Within r²SCAN, a-ZrHfOx (Zr:Hf = 65:35) (remark: a learned potential made the glass) is found to have a zero-frequency dielectric constant of 23.0.

amorphous Si70Y16Mg14 oxynitride with 69% N was studied in r²SCAN (remark: a learned potential made the glass), where its zero-frequency dielectric constant equals 11.0.

a-Si0.66B0.21La0.07Zn0.06O1.8 was studied in r²SCAN (remark: a learned potential made the glass), where its zero-frequency dielectric constant equals 5.02.

Within r²SCAN, a-Ta0.38Zr0.33Ti0.29O2.19 (remark: a learned potential made the glass) is found to have a zero-frequency dielectric constant of 24.4.

amorphous Sn71Ga18W11 oxide was studied in r²SCAN (remark: a learned potential made the glass), where its zero-frequency dielectric constant equals 13.6.

a-Sn0.06Ge0.2Te0.35Se0.39 was studied in r²SCAN (remark: a learned potential made the glass), where its zero-frequency dielectric constant equals 18.2.

Within r²SCAN, a-Zn0.68Ga0.23W0.09O1.29 (remark: a learned potential made the glass) is found to have a zero-frequency dielectric constant of 13.5.

Within r²SCAN, a-Si3H2 (ρ = 2.170 g/cm³) (remark: a learned potential made the glass) is found to have a zero-frequency dielectric constant of 11.8.